Simulation summary

When tetragonal HfO2 is calculated with derived from the RPA on the volume (on r2SCAN's orbitals), the density calculated in the random-phase approximation is 10.68 g/cc. In experiments on HfO2 (tetragonal, P42/nmc), the density is 10.01 g/cm³ (theoretical density).

When Ga8O18B4 (Cm) is calculated with derived from the RPA on the volume (on r2SCAN's orbitals), the density calculated in the random-phase approximation is 4.34 g/cc.

When AlCo2CaSi2 (Cmmm) is calculated with derived from the RPA on the volume (on r2SCAN's orbitals), the density calculated in the random-phase approximation is 4.44 g/cc.

We ran derived from the RPA on the volume (on r2SCAN's orbitals) on ZnWN2 (P63mc) and found that its density calculated in the random-phase approximation is 10.90 g/cc.

When PdH (Fm-3m) is calculated with derived from the RPA on the volume (on r2SCAN's orbitals), the density calculated in the random-phase approximation is 10.44 g/cc.

When Co3Ge (Cmcm) is calculated with derived from the RPA on the volume (on r2SCAN's orbitals), the density calculated in the random-phase approximation is 9.18 g/cc.

When AuCoO2 (R-3m) is calculated with derived from the RPA on the volume (on r2SCAN's orbitals), the density calculated in the random-phase approximation is 10.76 g/cc.

We ran derived from the RPA on the volume (on r2SCAN's orbitals) on Al4FeZr (P4/mmm) and found that its density calculated in the random-phase approximation is 4.43 g/cc.